HISS gives Si on Ga's site with added H near the interface of Si3N4 on the polar faces of GaN (interface 1 (Si3N4 on Ga-polar GaN(0001)), 5.9 Å into the GaN) (remark: one site in one model; the passivant doesn't stay bonded at the defect; not checked against measurements) an E_pass (vs. H2 molecules, EF at GaN midgap, exothermic if negative) of 1.10 eV.